First-principles data

Tl2Ge2Te3 in #166 | DFT-r2SCAN | magnetization M: 0.00 μB per atom
BaTi12Tc10Bi2 in #123 | DFT-r2SCAN | magnetization M: 0.00 μB per atom